compound; space group; theory; remark; E_mix (ref. CaAs3 and CaP3, both C2/m) [meV atom⁻¹]
CaAsP2; C2/m; DFT (LDA); doubtful: it includes the strain energy of another functional's geometry; 38.16